Computed values

- (010) RhNiCu$_2$ surface (#12), 3.8 Å thin film: PBEsol+DMFT maximum long-time d-shell magnetic moment in the paramagnetic phase 0.599 Bohr magnetons, largest unscreened (instantaneous) d-shell local moment 1.204 Bohr magnetons, mass enhancement m*/m 1.896
- Zr$_2$TiAl$_3$ (#194): PBEsol+DMFT maximum long-time d-shell magnetic moment in the paramagnetic phase 0.338 Bohr magnetons, largest unscreened (instantaneous) d-shell local moment 1.670 Bohr magnetons, mass enhancement m*/m 1.124
- Cr2FeRhN (P4/mmm), neutral Fe vacancy, 30-atom cell: PBEsol+DMFT maximum long-time d-shell magnetic moment in the paramagnetic phase 1.044 Bohr magnetons, largest unscreened (instantaneous) d-shell local moment 2.249 Bohr magnetons
- Fe$_3$Co$_4$NiB$_4$ (#35), Zn-for-Fe substitution (Zn$_{Fe}$) (next to 4 B, 8 Co, 1 Fe and 2 Ni), on 1 of 9 sublattice sites: PBEsol+DMFT maximum long-time d-shell magnetic moment in the paramagnetic phase 1.296 Bohr magnetons, largest unscreened (instantaneous) d-shell local moment 2.096 Bohr magnetons
- MnRu$_4$Ge$_3$ (#139), Al-for-Ge substitution (Al$_{Ge}$) (14-fold site), on 1 of 12 sublattice sites: PBEsol+DMFT maximum long-time d-shell magnetic moment in the paramagnetic phase 3.337 Bohr magnetons, largest unscreened (instantaneous) d-shell local moment 3.552 Bohr magnetons
- Y$_3$Mn$_3$S$_8$ (#166), neutral Mn vacancy (V$_{Mn}$) (4-fold site), periodic cell with 28 atoms: PBEsol+DMFT (remark: not the ground state) maximum long-time d-shell magnetic moment in the paramagnetic phase 4.459 Bohr magnetons, largest unscreened (instantaneous) d-shell local moment 4.509 Bohr magnetons
- (010) TiCoNi$_2$Al$_2$ surface (#65), 6.2 Å thin film: PBEsol+DMFT maximum long-time d-shell magnetic moment in the paramagnetic phase 0.165 Bohr magnetons, largest unscreened (instantaneous) d-shell local moment 1.600 Bohr magnetons, mass enhancement m*/m 1.260
- B2 MnPd (#221): PBEsol+DMFT maximum long-time d-shell magnetic moment in the paramagnetic phase 3.972 Bohr magnetons, largest unscreened (instantaneous) d-shell local moment 4.049 Bohr magnetons
- CrZn$_4$Ir$_4$ (#8): PBEsol+DMFT maximum long-time d-shell magnetic moment in the paramagnetic phase 1.976 Bohr magnetons, largest unscreened (instantaneous) d-shell local moment 2.740 Bohr magnetons, mass enhancement m*/m 2.281
- SrPdF$_6$ (#166), S-for-F substitution (S$_{F}$), on 1 of 24 sublattice sites: PBEsol+DMFT maximum long-time d-shell magnetic moment in the paramagnetic phase 0.789 Bohr magnetons, largest unscreened (instantaneous) d-shell local moment 1.221 Bohr magnetons
- (100) GdFeO3-type BiMnO$_3$ surface, 5.6 Å thin film: PBEsol+DMFT maximum long-time d-shell magnetic moment in the paramagnetic phase 3.891 Bohr magnetons, largest unscreened (instantaneous) d-shell local moment 3.975 Bohr magnetons
- TiMn$_2$ (#227), neutral Ti vacancy (V$_{Ti}$), periodic cell with 24 atoms: PBEsol+DMFT maximum long-time d-shell magnetic moment in the paramagnetic phase 0.857 Bohr magnetons, largest unscreened (instantaneous) d-shell local moment 2.228 Bohr magnetons
- YFe$_2$Ga$_2$C (#123), neutral C vacancy (V$_{C}$), periodic cell with 24 atoms: PBEsol+DMFT maximum long-time d-shell magnetic moment in the paramagnetic phase 0.797 Bohr magnetons, largest unscreened (instantaneous) d-shell local moment 1.928 Bohr magnetons
- CrPt$_5$ (#65): PBEsol+DMFT maximum long-time d-shell magnetic moment in the paramagnetic phase 3.372 Bohr magnetons, largest unscreened (instantaneous) d-shell local moment 3.647 Bohr magnetons
- Mg$_2$ZrNi$_9$ (#166), Ta-for-Zr substitution (Ta$_{Zr}$), on 1 of 4 sublattice sites: PBEsol+DMFT maximum long-time d-shell magnetic moment in the paramagnetic phase 0.145 Bohr magnetons, largest unscreened (instantaneous) d-shell local moment 1.015 Bohr magnetons
- (100) Zr$_5$MnSb$_2$ surface (#140), 11.0 Å thin film: PBEsol+DMFT maximum long-time d-shell magnetic moment in the paramagnetic phase 0.551 Bohr magnetons, largest unscreened (instantaneous) d-shell local moment 2.048 Bohr magnetons, mass enhancement m*/m 1.191